KAsS$_{2}$ [#15] by the static χ⁽²⁾, static, by perturbation theory => max. static d$_{eff}$ (all polarizations parallel) 0.00 pm/V, static Kurtz–Perry effective NLO coefficient d$_{KP}$ 0.00 pm/V